zircon-type ZrSiO4, point defect F_O, charge 0, spin 1/2, about Cs symmetry, nucleus: O with 1 Si at 1.63 Å and 2 Zr at 2.20 to 2.26 Å, 2.26 Å from the atom with the most spin by DD-PBE0 on HSE06 geometries (remark: this charge is never the stable one) -> isotropic ¹⁷O hyperfine coupling a 5.94 MHz, axial ¹⁷O hyperfine coupling b (A∥ = a + 2b) -0.66 MHz, net spin on the atom (in its Voronoi cell) 0.028 electrons